DFT results

formula  symmetry  system  theory  remark  result
TiNb3V8B8C4  Cmmm  -  r2SCAN  -  net magnetization 0.0 μB/atom
R-3m KPrS2 (0001) with a Fm-3m KCl (100) overlayer, coincidence cell 3  -  -  r²SCAN+rVV10  -  work of separation 0.256 J/m²; closest atomic contact across the interface 2.95 Å; interface dipole 1.37 eV
Pm-3m BaZrO3 (100) with an Im-3m Mo (100) overlayer  -  -  r²SCAN+rVV10  this method failed a lab check: work of separation  work of separation 2.15 J/m²
BiPt on amorphous HfSiO4  -  -  r²SCAN with HSE06 band edges  a learned potential made the glass; doubtful  p-type Schottky barrier 4.47 eV
In3ZrSn3O12  P1  nonmagnetic calculation  r2SCAN  -  formation enthalpy -2.0 eV/atom
Im-3m Mo (110)/Cmcm Sr2Ta2O7 (010) interface  -  -  r²SCAN+rVV10 with HSE06 band edges  this method failed a lab check: a barrier's change between two metals on one substrate  n-type Schottky barrier -0.0701 eV; p-type Schottky barrier 4.43 eV
TaNb6W3  P2_1/m  (1 0 -1) surface plane  r2SCAN  -  WF 3.8 eV
interface between Ru (0001) and δ-MoN-type MoN (10−10)  -  -  r²SCAN+rVV10  -  work of separation 3.66 J/m²; work of adhesion (limited to the metal's work of cohesion) 3.66 J/m²; equilibrium contact angle 82.6 degrees; equilibrium interface separation deq 1.68 Å
I4/mmm Sr4As2O (001) with a Pm-3m K3OI (100) overlayer  -  -  r²SCAN+rVV10  -  work of separation 0.971 J/m²; closest atomic contact across the interface 2.31 Å; interface dipole -1.95 eV
R-3c InF3 (10-14) with a Pbam Ru5Si3 (010) overlayer  -  -  r²SCAN+rVV10  -  closest atomic contact across the interface 1.74 Å; interface dipole -1.85 eV
P4_12_12 Ti5Si4 (001) with a Fm-3m Au (100) overlayer  -  -  r²SCAN+rVV10  -  work of separation 3.53 J/m²; closest atomic contact across the interface 2.44 Å; Φ(Au) − Φ(Ti5Si4) 1.54 eV
interface of InxGa1−xSb (x = 0.4375) with In0.4375Al0.4375Ga0.125Sb (substrate: In0.25Al0.75Sb(001))  -  -  HSE06 + SOC  -  conduction band offset Ec(In0.4375Al0.4375Ga0.125Sb) − Ec(In0.4375Ga0.5625Sb) 0.488 eV; valence band offset Ev(In0.4375Ga0.5625Sb) − Ev(In0.4375Al0.4375Ga0.125Sb) 0.185 eV; calculated band gap of In0.4375Ga0.5625Sb 0.256 eV; calculated band gap of In0.4375Al0.4375Ga0.125Sb 0.930 eV
F-43m InP (100) with an I4/mcm RbN3 (112) overlayer  -  -  r²SCAN+rVV10  -  work of separation 0.533 J/m²; closest atomic contact across the interface 2.42 Å; interface dipole -2.00 eV
Li2ZnBe3B2O8  P-4  (1 1 2) surface plane  r2SCAN  -  surface energy σ 1.3 J/m²
TiN(001) on Mo2C(101) (ζ-Fe2N structure)  -  -  r²SCAN+rVV10  -  work of separation 3.03 J/m²; work of adhesion (limited to the metal's work of cohesion) 3.03 J/m²; equilibrium contact angle 45.7 degrees; equilibrium interface separation deq 1.93 Å
Fm-3m CoSi2 (111) with a Fd-3m TiW (100) [bcc (100)] overlayer  -  -  r²SCAN+rVV10  -  work of separation 4.37 J/m²; closest atomic contact across the interface 2.48 Å; Φ(TiW) − Φ(CoSi2) -1.42 eV
P3_221 SiO2 (10-10)/F-43m AlP (110)  -  -  r²SCAN+rVV10 with HSE06 band edges  -  valence band offset Ev(SiO2) − Ev(AlP) -2.73 eV; conduction band offset Ec(SiO2) − Ec(AlP) 2.87 eV
Fm-3m NaCl (100)/P2_1/c La2SiO5 (10-1)  -  -  r²SCAN+rVV10 with HSE06 band edges  -  valence band offset Ev(NaCl) − Ev(La2SiO5) -0.713 eV; conduction band offset Ec(NaCl) − Ec(La2SiO5) -0.269 eV
Fm-3m Pt (100)/I4/mmm Ba3In2O6 (001) interface  -  -  r²SCAN+rVV10 with HSE06 band edges  this method failed a lab check: a barrier's change between two metals on one substrate  n-type Schottky barrier 0.130 eV; p-type Schottky barrier 1.99 eV
VWB3  Cmcm  -  r2SCAN  -  B0 323 GPa
P6_3/mmc Co (0001)/P2_1/m V2O5 (001) interface  -  -  r²SCAN+rVV10 with HSE06 band edges  this method failed a lab check: a barrier's change between two metals on one substrate  n-type Schottky barrier 0.356 eV; p-type Schottky barrier 2.48 eV
Fm-3m VN (100) with an Im-3m V (100) overlayer  -  -  r²SCAN+rVV10  -  work of separation 5.24 J/m²; closest atomic contact across the interface 1.89 Å; Φ(V) − Φ(VN) 0.303 eV
I-42d CuAlS2 (110)/C222_1 Y3TaO7 (100)  -  -  r²SCAN+rVV10 with HSE06 band edges  -  valence band offset Ev(CuAlS2) − Ev(Y3TaO7) 1.27 eV; conduction band offset Ec(CuAlS2) − Ec(Y3TaO7) -0.655 eV
Fm-3m BaSe(100) on Fm-3m PbTe(100), fit 2  -  -  r²SCAN+rVV10 with HSE06 band edges  -  valence band offset Ev(BaSe) − Ev(PbTe) -0.687 eV; conduction band offset Ec(BaSe) − Ec(PbTe) 1.60 eV
Fm-3m KF(100) on P2/c InNbO4(110)  -  -  r²SCAN+rVV10  -  work of separation 0.504 J/m²; closest atomic contact across the interface 2.12 Å; interface dipole -2.16 eV
Sr3Mo4O12  Im-3m  -  r2SCAN  -  modulus of rigidity (G) 108 GPa; tensile modulus 275 GPa
interface between Fe (110) and calcite-type MgCO3 (10−14)  -  -  r²SCAN+rVV10  -  equilibrium interface separation deq 2.27 Å
P4/nmm CaHCl(001) on P-3m1 Sm2O2S(01-11)  -  -  r²SCAN+rVV10 with HSE06 band edges  4f levels left out  valence band offset Ev(CaHCl) − Ev(Sm2O2S) -0.855 eV; conduction band offset Ec(CaHCl) − Ec(Sm2O2S) 0.134 eV
TlCuTiTe3  P2_1/m  (1 0 0) surface plane  r2SCAN  -  surface energy σ 0.2 J/m²
P6_3/mmc BN (0001) with an Im-3m Fe (110) overlayer  -  -  r²SCAN+rVV10  this method failed a lab check: work of separation  work of separation 0.649 J/m²
R-3c AlF3 (10-14)/F-43m AlP (110)  -  -  r²SCAN+rVV10 with HSE06 band edges  -  valence band offset Ev(AlF3) − Ev(AlP) -6.65 eV; conduction band offset Ec(AlF3) − Ec(AlP) 1.83 eV
Fm-3m VH2(111) on Fm-3m SrS(100)  -  -  r²SCAN+rVV10 with HSE06 band edges  this method failed a lab check: a barrier's change between two metals on one substrate  n-type Schottky barrier 1.59 eV; p-type Schottky barrier 1.83 eV